Simulation summary

## Au-Cu-Zn compound Au4Cu2Zn3, (001)-oriented film, film thickness ~12 Å, plane indexed on the ordered lattice, Ag replacing the outermost Au atoms
r2SCAN results
work function φ: 4.22 eV

## manganese bismuth oxide MnBiO4, (110)-oriented film, film thickness ~8 Å, plane indexed on the ordered lattice, S replacing the outermost O atoms
HSE06 results
work function φ: 6.19 eV

## rhombohedral tin oxide Sn2O3 (space group R-3, no. 148), 2D slab, layer number N = 1
optB86b-vdW results
E_vac − E_VBM: 5.72 eV

## rhombohedral cadmium mercury sulfide CdHgS2 (space group R3m, no. 160), Zn_{Hg}, substituted fraction x = 1/7
r2SCAN results
ΔE_sub: -1.51 eV

## tetragonal Sc-Cu compound Sc2Cu3 (space group I4/mmm, no. 139)
SG4 results
DOS near EF (about ±0.4 eV): 0.643 states/eV per atom

## monoclinic barium silver titanium fluoride BaAg2TiF8 (space group P2/m, no. 10), neutral Vac_{F} (1-fold site), 36-atom supercell
MGGAC results
total spin magnetic moment of the cell: 0.991 μB
highest spin moment of any atom: 0.842 μB

## orthorhombic magnesium manganese hafnium selenide MgMnHfSe4 (space group Imma, no. 74), Bi_{Mn}, substituted fraction x = 1/4
PBEsol results
remark: doubtful: the moment doesn't fit the electron count, so bands are partly filled on this k-mesh
DOS near EF (about ±0.4 eV): 0.213 states/eV per atom
spin polarization near the Fermi level: -8.20 %
total spin magnetic moment of the cell: 4.955 μB
highest spin moment of any atom: 4.276 μB

## hexagonal Fe-Pd-Ni compound FePdNi6 (space group P-6m2, no. 187), Mn_{Ni} (site 1 of 2), substituted fraction x = 1/18
HSE06 results
remark: doubtful: it includes the strain energy of another functional's geometry
ΔE_sub: -0.94 eV

## orthorhombic Mg-Rh-In compound Mg2RhIn3 (space group Pmma, no. 51), neutral Mg_{Rh}, 24-atom host supercell, chemical potentials taken from the elemental phases
TM results
remark: doubtful: it includes the strain energy of another functional's geometry
E_form: 1.96 eV

## TiWN (space group I41md)
PET-MAD-S 1.6 (machine-learned potential) results
shear modulus (VRH average): 85.69 GPa
Young's modulus (Voigt–Reuss–Hill average): 229.9 GPa
c11: 456.2 GPa
c12: 165.5 GPa
c13: 212.2 GPa
c33: 228.0 GPa

## Sr4Pd3Au5Sn2Ge6 (space group Fmm2)
HSE06 results
DOS near EF (about ±0.4 eV): 0.387 states/eV per atom

## hexagonal Sr-Au-Bi compound SrAuBi (space group P-6m2, no. 187), (11-20) surface plane, film 9.5 angstroms in thickness
r2SCAN results
mean nearest-neighbor separation: 2.919 angstrom
extent of the slab's atomic coordinates along the surface normal: 7.837 angstrom
closest atom–atom distance: 2.710 angstrom

## orthorhombic barium magnesium phosphide Ba2MgP2 (space group Cmc21, no. 36), (100) surface plane, film 6.6 angstroms in thickness
BEEF-vdW results
CBM depth below vacuum: 3.30 eV

## tetragonal yttrium iron palladium silicide YFePdSi2 (space group I-4m2, no. 119), neutral Fe_{i}, 25-atom supercell
r2SCAN results
DOS near EF (about ±0.4 eV): 0.527 states/eV per atom

## orthorhombic barium gold germanide Ba2Au3Ge (space group Pmm2, no. 25), neutral Vac_{Au} (next to 1 Au and 2 Ge), 24-atom supercell
PBEsol results
DOS near EF (about ±0.4 eV): 0.560 states/eV per atom

## orthorhombic manganese cobalt boride MnCoB2 (space group Pmc21, no. 26), neutral Mn_{Co}, 32-atom supercell
HSE06 results
DOS near EF (about ±0.4 eV): 0.206 states/eV per atom
spin polarization near the Fermi level: 3.09 %
total spin magnetic moment of the cell: 35.46 μB
highest spin moment of any atom: 3.139 μB

## cubic Y-Rh compound YRh7 (space group Fm-3m, no. 225), neutral Vac_{Rh} (next to 12 Rh), 32-atom supercell
HSE06 results
DOS near EF (about ±0.4 eV): 0.648 states/eV per atom

## hexagonal Ca-Zn compound CaZn2 (space group P63/mmc, no. 194), neutral Vac_{Zn} (6-fold site), 36-atom supercell
r2SCAN results
mean radial displacement of the defect's first coordination shell (positive outward): 0.020 angstrom
maximum host-atom displacement: 0.102 angstrom

## hexagonal lanthanum copper oxide LaCuO2 (space group P63/mmc, no. 194), Ni_{Cu}, substituted fraction x = 1/8
r2SCAN results
computed widest DOS gap near the Fermi level EF: 1.406 eV
computed energy of the lowest unoccupied state relative to the highest occupied state: 0.000 eV

## monoclinic barium molybdenum oxide Ba3MoO6 (space group C2/m, no. 12), (010) surface plane, film 12.1 angstroms in thickness
PBEsol results
remark: doubtful: the cells may differ in a second way, such as a distortion that only some of them made, so their differences needn't come from the stated change
E_vac − E_VBM: 4.67 eV

## tetragonal Fe-Pt compound FePt4 (space group I4/m, no. 87)
LDA+SOC results
magnetic moment per atom: 0.72 μB per atom

## rhombohedral molybdenum iridium oxide MoIr3O8 (space group R-3, no. 148), neutral Vac_{O} (next to 2 Ir and 1 Mo), 24-atom supercell
PBEsol+DMFT results
highest long-lived on-site d-electron moment in the paramagnetic (PM) phase: 0.530 μB
largest equal-time local magnetic moment of any d shell: 1.741 μB

## monoclinic Ge7Si3C4 (space group Cm, no. 8), neutral Ge_{i}, 42-atom supercell
r2SCAN+D3(BJ) results
DOS near EF (about ±0.4 eV): 0.152 states/eV per atom

## tetragonal Ta-W-Ru compound Ta3WRu2 (space group P4/mmm, no. 123), neutral Vac_{Ta} (8-fold site), 24-atom supercell
r2SCAN results
mean radial displacement of the defect's first coordination shell (positive outward): 0.014 angstrom
maximum host-atom displacement: 0.111 angstrom

## lanthanum copper phosphide LaCu2P2, (10-11)-oriented film, film thickness ~12 Å, plane indexed on the ordered lattice, Hf replacing the outermost La atoms
r2SCAN results
DOS near EF (about ±0.2 eV): 0.448 states/eV per atom

## BaAuSn3 (space group I4mm), (100) surface, 7.5 Å film
HSE06 results
remark: doubtful
DOS near EF (about ±0.2 eV): 0.438 states/eV per atom

## monoclinic barium tungsten oxide BaW2O6 (space group C2/m, no. 12), vanadium substitutional on tungsten, substituted fraction x = 1/8
r2SCAN results
remark: doubtful
ΔE_sub: -0.59 eV

## alpha-BiSeO3Cl, Sb_{Se}, substituted fraction x = 1/4
PBEsol results
computed widest DOS gap near the Fermi level EF: 2.435 eV
computed energy of the lowest unoccupied state relative to the highest occupied state: 0.330 eV

## Fe2Ir3 (space group R-3m), (10-11) surface, 9.2 Å film
r2SCAN results
DOS near EF (about ±0.2 eV): 0.991 states/eV per atom
spin polarization near the Fermi level: -15.66 %
highest spin moment of any atom: 3.284 μB

## lanthanum ruthenium gallium carbide La2Ru2Ga2C, (100)-oriented film, film thickness ~13 Å, plane indexed on the ordered lattice, Al replacing the outermost Ga atoms
HSE06 results
work function φ: 3.63 eV

## trigonal PtSeTe (space group P3m1, no. 156), neutral Pt_{i}, 45-atom supercell
rVV10 results
DOS near EF (about ±0.4 eV): 0.420 states/eV per atom

## LaZnGa3, (100) film, about 9 Å thick, with In for the outermost Ga
PBEsol results
work function φ: 4.04 eV